{"compound": "Nd3SbTe2", "space_group": "Immm", "system": "interstitial O", "method": "r2SCAN+rVV10", "remark": "4f moments left out", "binding energy E_b of one inserted O atom [eV]": 4.22, "volume change on inserting one O atom [Å³]": 11.3, "net cell magnetic moment change ΔM for one added O atom [μB]": 0.00}